Computed values

- Cu (Fm-3m), kink in the [011]-oriented step on the (100) surface, calculated on vicinal (29 -5 3) with 9.1 Å wide terraces and a kink–kink distance of 10.1 Å, no reconstruction: r²SCAN+rVV10 on rescaled PBEsol geometries (remark: this method missed its lab check; not converged with the slab's thickness or the k-mesh) estimated mean kink–kink distance for noninteracting thermal kinks at T = 25 °C 37 nm, estimated mean kink–kink distance for noninteracting thermal kinks at T = 200 °C 4.7 nm, estimated mean kink–kink distance for noninteracting thermal kinks at T = 400 °C 1.8 nm